ionization equilibrium [Cd(CH2N5)(H2O)5]⁺ ⇌ H⁺ + [Cd(CH2N5)(OH)(H2O)4] in aqueous media, ligand, in any protonation state: 5-aminotetrazolate | r²SCAN-D4/SMD//B3LYP-D4 with no outer waters and a literature proton hydration energy (remark: the same calculation in ωB97M-V/SMD missed its lab check; the method's mean absolute error on like measurements is 4.0 log units) | pK_a at 25 °C 9.7
amorphous In-Ga mixed oxide with a molar In-to-Ga ratio of 1:5, O atom (bonded to 3 Ga; 3.78 Å from the defect) at an O vacancy (charge +2; the missing O was bonded to 3 Ga; nearest metals Ga at 1.4 Å, Ga at 2.2 Å, Ga at 2.4 Å, Ga at 3.4 Å and Ga at 3.5 Å) | HSE06 on r²SCAN geometries (remark: such values missed their lab check; a learned potential made the glass; the structure isn't a minimum in HSE06; includes a lasting rearrangement of the glass) | nuclear quadrupole coupling constant C_Q of ¹⁷O 5.43 MHz
the aqueous cleavage of the Sc-N bond of Sc(OH)F(H2O)-NHSc(OH)2(H2O) (a cluster model of ScN) by HF2⁻, 3 further explicit waters, etchant at 1 mol/L, a path on which the metal first binds the new group | LC-ωPBE-D3(BJ)/SMD//B3LYP-D4 (remark: this method missed its lab check; includes the metal's uptake of water; the metal may hold too few waters; forms with a further bridge, which can be much lower, were left out) | G(product complex) − G(separated reactants) at 25 °C -200.3 kJ mol⁻¹
amorphous Al2O3 with a surface OH density of 7.2 nm⁻², N atom (in C12H33N4Zr; bonded to H, 2 C and Zr; donating an H bond to O) of reacted Zr(NEtMe)4 (turned into C12H33N4Zr (with H from the slab, on O)), coverage 0.45 per nm² | r²SCAN on r²SCAN+rVV10 geometries (remark: one small patch, and a learned potential made the glass; the surface is metastable, as it has a lower form; other products may be lower) | atoms-in-molecules (AIM) charge on N in the ground state -1.26 e | net Bader charge of the core-ionized nitrogen atom, core-hole charge included -1.22 e | gain in QTAIM electron population of the adsorbate due to the core hole (exaggerates the charge transfer) 0.10
WO3 (amorphous), reaction W-O + HBr → W-Br + H-O of one molecule with one W-O bond, at one 1.7 Å bond picked for a low transition state, with the attacked W bonded to 5 O, and the leaving O to 1 W, with the molecule beside it, before it reacts | r²SCAN+rVV10 (remark: a learned potential made the glass; its cells are open ones, with large voids) | Bader charge on W at the site of attack 2.98 e | atoms-in-molecules (AIM) net charge of the leaving oxygen -0.80 e | Bader charge on the Br atom of the molecule -0.05 e | net Bader charge on the transferring H 0.15 e
Ir (space group Fm-3m), free-standing 2.15 nm diameter [110] nanowire, 69 atoms per repeat, 300 K, current along the wire, by projection on atomic spheres | r²SCAN | G_undercoordinated/G_total (ballistic) 45.0 %
wurtzite AlN (space group P63mc), Si on Al's site next to Si on Al's site, charge 0, C1 but nearly Cs symmetry, local vibrational mode: the highest of 2, mainly a stretch of N-Si | HSE06 at r²SCAN's lattice (remark: may lie within the host's longitudinal optical band) | ω_harm 924 cm⁻¹
diamond cubic Si (space group Fd-3m), C on Si's site next to interstitial Cl, net spin 1 μB at charge 0 and 0 μB at charge -1, in a metastable form at charge 0 | HISS (remark: it has rearranged away from the named sites) | mass-weighted structural difference ΔQ = (Σ m_i ΔR_i²)^½ between charge states 0 and -1 2.91 amu^½ Å | largest atomic displacement between the 0 and -1 charge states 0.43 Å
monoclinic hafnium oxide, C_O-Lu_Hf complex, charge 0, spin 1/2, on the O site with 3 Hf at a mean 2.08 Å, about C1 symmetry, nucleus: Lu with 6 O at 2.15 to 2.33 Å, part of the defect, 2.86 Å from the atom with the most spin | HSE (remark: the isotropic part lacks core polarization) | ¹⁷⁵Lu isotropic hyperfine coupling constant A_iso -10.1 MHz | anisotropic ¹⁷⁵Lu hyperfine constant b (A∥ = a + 2b) -1.09 MHz
amorphous Ga-Zn mixed oxide with a molar Ga-to-Zn ratio of 1:5, Zn atom (bonded to 3 O; to 4 O without the defect; 3.98 Å from the defect) at interstitial H (charge +1; as a hydroxyl; nearest metals Zn at 2.4 Å, Zn at 2.5 Å, Zn at 2.6 Å, Zn at 2.6 Å and Ga at 2.8 Å) | r²SCAN (remark: such values missed their lab check; a learned potential made the glass) | ⁶⁷Zn NQCC (C_Q) 48.3 MHz | quadrupolar asymmetry parameter η_Q 0.29
amorphous SiO2 bearing F, in a rearranged configuration, one impact of a neutral 25 eV Kr atom, incident along the normal, on a line that passes 0.56 Å from F 1.4 Å below the top and 0.92 Å from Si 2.3 Å below the top, slab at 0 K | r²SCAN molecular dynamics (remark: the total energy wasn't well conserved; the slab is thin for this impact; one trajectory, not a mean; a learned potential made the glass) | E_kin of the remaining atoms at the final time step (491 fs) 4.17 eV | final potential energy gain after 491 fs 6.75 eV | heat carried away to the surrounding material via damping during the entire 491 fs simulation 13.11 eV
zinc-blende boron nitride, point defect C_N, net spin 1 μB at charge 0 and 0 μB at charge -1 | r²SCAN + one-dimensional multiphonon theory with HSE06 coupling (remark: from an extrapolated curve; near or past the s-wave limit, so it only shows fast capture; such values missed their lab check badly, and real capture can be far faster) | direct multiphonon-emission cross section for valence-band hole capture at 300 K, q = -1 6.4e-13 cm²
initially clean Rh(111) after adsorption of 12.1 N atoms per nm², removal of one surface atom as Rh(g), 0.75 nm² cell | rev-vdW-DF2//r²SCAN+rVV10 (remark: not checked against measurements; a rebuilt layer, which a real surface needn't reach; an upper bound; r2SCAN+rVV10's magnetism here may be an artefact) | energy of removal at the most favourable site found, using surface ligands where any are needed 6.95 eV
zinc-blende Ge0.5Si0.5, point defect Co_Si, ordered model, neutral, 1 unpaired electron | r²SCAN + T-matrix (remark: not checked against measurements; leaves out scattering by the defect's spin or reorientation; rough, as its electronic state depends on the k-points; the real, disordered material conducts heat much less well) | lowest phonon scattering resonance frequency (sharp or broad) from phase-shift analysis 1.9 THz
amorphous Ga-Zn mixed oxide with a molar Ga-to-Zn ratio of 1:1, O atom (bonded to 1 Ga and 2 Zn; 2.71 Å from the defect) at an O vacancy with one H 2.2 Å away (charge -1; as H on metal; the missing O was bonded to 2 Ga and 2 Zn; the metals nearest to the vacant site are Ga at 1.4 Å, Ga at 1.6 Å, Zn at 2.1 Å, Zn at 2.6 Å and Zn at 2.7 Å) | r²SCAN (remark: not checked against measurements; a learned potential made the glass; metals trap two of the electrons; without the cell's charged background, about 0.2 eV higher per unit of positive charge; with the core hole its sign may differ) | initial-state ΔBE(O 1s) vs. the O mean in the defect-free film -0.33 eV | O 1s binding energy shift in the initial-state approximation, relative to the same atom without the defect -0.08 eV
a-SiO2/ML-MoS2, O atom (bonded to 2 Si at 1.61 Å with an angle of 137°; 5.3 Å from the defect's centre; 6.5 Å into the amorphous SiO2 from the interface) at an O vacancy (charge 0; 1.8 Å into the amorphous SiO2 from the interface) in a stack | r²SCAN ΔSCF on HSE06+D3(BJ) geometries (remark: atoms' shifts narrowly missed their lab check; one small model of the interface) | O 1s core-electron binding energy shift (ΔCEBE), zeroed at the interior average of the amorphous SiO2 film without the defect 0.06 eV
bare (100)-oriented ZrN surface, ordered monolayer of the phosphonic acid C8H19O3P (R-PO(OH)2 → RPO3H* + ½ H2, R = octyl), 3.18 molecules per nm², 1 per cell | r²SCAN+rVV10 on rev-vdW-DF2 geometries (remark: not checked against measurements) | average reaction energy per adsorbate (uncoated surface and gas as reference, negative = favourable) -4.77 eV | work function of the surface without the monolayer 2.28 eV
amorphous In-Zn mixed oxide with a molar In-to-Zn ratio of 2:1, In atom (bonded to 5 O at 2.02 to 2.30 Å), defect-free, quenched sample 7 | HSE06 on r²SCAN geometries (remark: such values missed their lab check, which had only other elements; a learned potential made the glass) | ¹¹⁵In NMR quadrupolar coupling parameter C_Q -225 MHz
dissociation of adsorbed SiCl2OC(CH3)(CHC(CH3)(O)) into adsorbed acetylacetonate (acac) and adsorbed SiCl2 on the Co/Si-terminated (110) surface of CoSi2, acac: acetylacetonate | harmonic transition-state theory on RPBE//rev-vdW-DF2 | log₁₀ of the forward rate constant k_f (s⁻¹) at 200 °C 9.6 | log₁₀ of the forward rate constant k_f (s⁻¹) at 300 °C 10.2 | log₁₀ of the forward rate constant k_f (s⁻¹) at 400 °C 10.6 | base-10 logarithm of the per-site reverse rate constant in s⁻¹ at 300 °C and unit coverages 9.7
monoclinic zirconia, Al_Zr-Ga_Zr complex, in its lowest form at each charge | DD-r²SCAN (remark: not checked against measurements) | lowest principal value of the force dipole tensor at defect charge q = 0 (positive when it dilates the crystal) -14.2 eV | median of the three elastic dipole tensor eigenvalues for the defect with charge 0 (positive when the crystal tends to expand) -12.1 eV | highest principal component of the elastic dipole tensor, P_max (charge state 0, positive for expansion of the host) 1.5 eV
Si dangling bond (backed by two Si and one O) with added SH near the interface of SiO2 on Si0.75Ge0.25(001) strained to Si, 0.8 Å into the Si0.75Ge0.25 from interface 2 | HSE (remark: one site in one model) | net spin moment of the cell at charge 0 0.00 Bohr magnetons
solid Gd(C2H12B2N)3(thf) (C2H12B2N has SMILES [BH3-][N+]([BH3-])(C)C), molecular crystal, space group Pca21, 8 formula units per primitive cell, an ordered model of a disordered crystal | r²SCAN+rVV10//rev-vdW-DF2 (remark: the same calculation in rev-vdW-DF2 missed its lab check on differences between like compounds) | electronic energy change on sublimation (no vibrational terms) 134.4 kJ mol⁻¹ | estimated sublimation enthalpy ΔH_sub at 298 K (static ΔE_sub − 2RT) 129.4 kJ mol⁻¹
magnesium adatom on tungsten (211) | r²SCAN+rVV10 (remark: this method missed its lab check on metal adatoms; the program warned about an electronic state; the slab's magnetism may be an artefact) | atomic adsorption energy with respect to the isolated atom (negative means binding) -2.863 eV
gas-phase abstraction Pt(MeCp)(CH3)3 + F → Pt(cyclo[C(CH2)CHCHCHCH])(CH3)3 + HF | ωB97X-D3(BJ) | Hirshfeld charge of Pt in the first product 0.49 e | r(F–H) for the bond formed in the second product 0.93 Å | Mayer bond order (MBO) of the newly formed F–H bond in the second product 0.97 | q(F) (Hirshfeld, second product) -0.22 e